{"compound": "Li2NiSi", "space_group": "P63/mmc, No. 194", "method": "r2SCAN", "net magnetic moment μ [μB/atom]": 0.00}
{"compound": "Mn2Si", "space_group": "Pnma", "method": "r2SCAN", "net magnetic moment μ [μB/atom]": 1.82}
{"compound": "PtGa15Ge4Sb8Te4", "space_group": "Cm, No. 8", "method": "r²SCAN+rVV10", "net magnetic moment μ [μB/atom]": 0.00}
{"compound": "Sc5SiTe5", "space_group": "Cm", "method": "r2SCAN", "net magnetic moment μ [μB/atom]": 0.00}
{"compound": "TaW3", "space_group": "Fm-3m", "method": "r2SCAN", "net magnetic moment μ [μB/atom]": 0.00}
{"compound": "Na2MgSi2O6", "space_group": "Fdd2, No. 43", "method": "r2SCAN", "net magnetic moment μ [μB/atom]": 0.00}
{"compound": "MnMoN2", "space_group": "Pbcm, No. 57", "method": "r2SCAN", "net magnetic moment μ [μB/atom]": 0.00}
{"compound": "Ca2CuZn2P3", "space_group": "P63/mmc, No. 194", "method": "HSE06", "net magnetic moment μ [μB/atom]": 0.00}
{"compound": "La3AlO6", "space_group": "Cmc21, No. 36", "method": "r²SCAN+rVV10", "net magnetic moment μ [μB/atom]": 0.00}
{"compound": "BaCa17Ga18Se18S27", "space_group": "P3m1", "method": "vdW-DF-cx", "net magnetic moment μ [μB/atom]": 0.00}
{"compound": "Cs2MgF4", "space_group": "I4/mmm, No. 139", "method": "r²SCAN+rVV10", "net magnetic moment μ [μB/atom]": 0.00}
{"compound": "Cu4Rh3Sb(SO4)8", "space_group": "C2/m", "method": "HSE06", "net magnetic moment μ [μB/atom]": 0.00}
{"compound": "YZrGa", "space_group": "I4/mmm", "method": "r2SCAN", "remark": "the magnetic order is undecided", "net magnetic moment μ [μB/atom]": 0.00}
{"compound": "Ca4CoO6", "space_group": "R-3c, No. 167", "method": "r2SCAN", "remark": "the magnetic order is undecided", "net magnetic moment μ [μB/atom]": 0.09}
{"compound": "CuAu-ordered CuAlSe2", "method": "r2SCAN", "net magnetic moment μ [μB/atom]": 0.00}
{"compound": "GdO(NO2)", "space_group": "Cmme", "method": "r²SCAN+rVV10", "net magnetic moment μ [μB/atom]": 0.00}